First-principles data

Task: estimate the rev-vdW-DF2 result for HCHO on the (111) surface of iridium precovered with 7.8 CO species per nm² (slab cell with a surface area of 1.03 nm²) (remark: this method missed its lab check on clean surfaces; the layer rearranges into a higher form than its reference, and a lower one may exist; an adsorbed state may be short-lived).
Answer: coverage-induced change in adsorption energy from the clean surface (positive if weaker) 0.38 eV

Q: What does r²SCAN+rVV10//rev-vdW-DF2 give for SiH$_{3}$SiHSiH$_{3}$ on Si-precovered (13.7 nm⁻²), Si-terminated NbSi$_{2}$(10$\bar{1}$2) (slab cell with a surface area of 1.53 nm²) (remark: the same calculation in rev-vdW-DF2 missed its lab check on clean surfaces; an adsorbed state may be short-lived; the layer has a lower arrangement that the search missed)?
A: The coverage-induced change in adsorption energy from the clean surface (positive if weaker) is 0.72 eV.

Task: estimate the rev-vdW-DF2 result for H$_{2}$ adsorbed on the Cl-precovered (7.8 nm⁻²), Al/Ir-terminated IrAl(110) surface (slab cell with a surface area of 1.02 nm²) (remark: this method missed its lab check on clean surfaces; it may split as it lands).
Answer: coverage-induced change in adsorption energy from the clean surface (positive if weaker) -0.01 eV

Task: estimate the RPBE//rev-vdW-DF2 result for SiH3SiH2SiH2 adsorbed on Si-terminated tetragonal MoSi2(112) precovered with 3.6 (Cp) per nm² (slab cell with a surface area of 1.65 nm²) (remark: the same calculation in rev-vdW-DF2 missed its lab check on clean surfaces; the layer rearranges into a higher form than its reference, and a lower one may exist; the search may have missed a lower arrangement of the layer; the clean surface's cell may differ in width).
Answer: coverage-induced change in adsorption energy from the clean surface (positive if weaker) 1.43 eV

Task: estimate the r²SCAN+rVV10//rev-vdW-DF2 result for CO$_{2}$(ads) on O-precovered Rh(211) with an O areal density of 7.5 × 10^14 cm⁻² (slab cell with a surface area of 1.07 nm²) (remark: the same calculation in rev-vdW-DF2 missed its lab check on clean surfaces; the slab's lower magnetic state isn't used; it binds differently on the clean surface).
Answer: coverage-induced change in adsorption energy from the clean surface (positive if weaker) 0.64 eV

Task: estimate the RPBE//rev-vdW-DF2 result for NH2NH adsorbed on Ru(10-15) precovered with 1.8 (Cp) per nm² (1.69 nm² cell) (remark: the same calculation in rev-vdW-DF2 missed its lab check on clean surfaces; the clean surface was searched harder than the layer; the clean surface's cell may differ in width).
Answer: coverage-induced change in adsorption energy from the clean surface (positive if weaker) 0.28 eV

Task: estimate the optB88-vdW//rev-vdW-DF2 result for MoOF$_{4}$ on the (110) surface of molybdenum precovered with 10.7 NH species per nm² (slab cell with a surface area of 1.12 nm²) (remark: the same calculation in rev-vdW-DF2 missed its lab check on clean surfaces; it may split as it lands).
Answer: coverage-induced change in adsorption energy from the clean surface (positive if weaker) 1.09 eV

Task: estimate the r²SCAN+rVV10//rev-vdW-DF2 result for AlCl3 adsorbed on Al-terminated Al3Ta(110) precovered with 15.1 F per nm² (1.4 nm² cell) (remark: the same calculation in rev-vdW-DF2 missed its lab check on clean surfaces; the surface itself rearranges; the layer rearranges into a lower form than its reference; it may split as it lands; the search may have missed a lower arrangement of the layer; may include a further rebuilding of the surface; it binds differently on the clean surface).
Answer: coverage-induced change in adsorption energy from the clean surface (positive if weaker) 0.83 eV

Q: What does r²SCAN+rVV10//rev-vdW-DF2 give for Ru(acac)3 adsorbed on Al-terminated RuAl(100) precovered with 22.3 Ru per nm² (1.61 nm² cell, acac: acetylacetonate) (remark: the same calculation in rev-vdW-DF2 missed its lab check on clean surfaces; the search may have missed a lower arrangement of the layer; it binds differently on the clean surface)?
A: The coverage-induced change in adsorption energy from the clean surface (positive if weaker) is -4.16 eV.

Q: What does r²SCAN+rVV10//rev-vdW-DF2 give for SiH$_{2}$Cl$_{2}$/C54-TiSi$_{2}$(111) (Si termination, F precoverage 15.4 nm⁻²) (slab cell with a surface area of 1.36 nm²) (remark: the same calculation in rev-vdW-DF2 missed its lab check on clean surfaces; the surface itself rearranges; the layer rearranges into a lower form than its reference; an adsorbed state may be short-lived; may include a further rebuilding of the surface; it binds differently on the clean surface)?
A: The coverage-induced change in adsorption energy from the clean surface (positive if weaker) is 0.08 eV.

Task: estimate the r²SCAN+rVV10//rev-vdW-DF2 result for AlH(CH3)2 adsorbed on Al/Sc-terminated Al3Sc(111) precovered with 8.6 Br per nm² (1.16 nm² cell) (remark: the same calculation in rev-vdW-DF2 missed its lab check on clean surfaces; an adsorbed state may be short-lived; it binds differently on the clean surface).
Answer: coverage-induced change in adsorption energy from the clean surface (positive if weaker) 0.87 eV

Task: estimate the rev-vdW-DF2 result for Ni(dmap) adsorbed on Ni/Si-terminated NiSi(111) precovered with 13.0 Si per nm² (1.54 nm² cell, dmap: 1-dimethylamino-2-propoxide) (remark: this method missed its lab check on clean surfaces; the surface itself rearranges; the search may have missed a lower arrangement of the layer; the clean surface's cell may differ in width).
Answer: coverage-induced change in adsorption energy from the clean surface (positive if weaker) 0.18 eV

Task: estimate the optB88-vdW//rev-vdW-DF2 result for the Al(CH$_{3}$)$_{3}$ adsorbate on the Al termination of Al$_{3}$Ti(110) with an existing N(CH$_{3}$)$_{2}$ adlayer (3.6 N(CH$_{3}$)$_{2}$ nm⁻²) (slab cell with a surface area of 1.4 nm²) (remark: the same calculation in rev-vdW-DF2 missed its lab check on clean surfaces; an adsorbed state may be short-lived; it may split as it lands; it binds differently on the clean surface).
Answer: coverage-induced change in adsorption energy from the clean surface (positive if weaker) 0.21 eV

Task: estimate the rev-vdW-DF2 result for SiH3SiHSiH3 adsorbed on Ru/Si-terminated CsCl-type RuSi(110) precovered with 3.1 PF3 per nm² (slab cell with a surface area of 0.97 nm²) (remark: this method missed its lab check on clean surfaces; an adsorbate has partly split; an adsorbed state may be short-lived; a bond is so stretched that an adsorbate may be little more than its pieces).
Answer: coverage-induced change in adsorption energy from the clean surface (positive if weaker) 1.13 eV

Q: What does rev-vdW-DF2 give for SiH2I2 adsorbed on Ni-terminated δ-Ni2Si(100) (axes b < a < c) precovered with 22.9 Ni per nm² (slab cell with a surface area of 1.05 nm²) (remark: this method missed its lab check on clean surfaces; it may split as it lands; an adsorbate has partly split; an adsorbed state may be short-lived; it binds differently on the clean surface)?
A: The coverage-induced change in adsorption energy from the clean surface (positive if weaker) is 1.03 eV.

Task: estimate the rev-vdW-DF2 result for Co(iPr-dad)2 adsorbed on Si-terminated CoSi2(111) precovered with 6.1 Co per nm² (1.49 nm² cell, iPr-dad: 1,4-diisopropyl-1,4-diazabutadiene) (remark: this method missed its lab check on clean surfaces; it binds differently on the clean surface).
Answer: coverage-induced change in adsorption energy from the clean surface (positive if weaker) -2.01 eV

Q: What does rev-vdW-DF2 give for Cu(acac)2 adsorbed on Al-terminated θ-CuAl2(001) precovered with 10.9 O per nm² (1.83 nm² cell, acac: acetylacetonate) (remark: this method missed its lab check on clean surfaces; the surface itself rearranges; the layer rearranges into a lower form than its reference; an adsorbed state may be short-lived; it may split as it lands; the layer has a lower arrangement that the search missed; the clean surface was searched harder than the layer; it binds differently on the clean surface)?
A: The coverage-induced change in adsorption energy from the clean surface (positive if weaker) is 0.51 eV.

Q: What does r²SCAN+rVV10//rev-vdW-DF2 give for Si$_{3}$H$_{8}$* on Co/Si-terminated CoSi(100) bearing 1.3 pre-adsorbed N,N′-diisopropylacetamidinate (iPr-amd) ligands per nm² (1.56 nm² cell, iPr-amd: N,N'-diisopropylacetamidinate) (remark: the same calculation in rev-vdW-DF2 missed its lab check on clean surfaces; an adsorbate has partly split; an adsorbed state may be short-lived; it may split as it lands; the slab's lower magnetic state isn't used; the clean surface's cell may differ in width)?
A: The coverage-induced change in adsorption energy from the clean surface (positive if weaker) is 0.28 eV.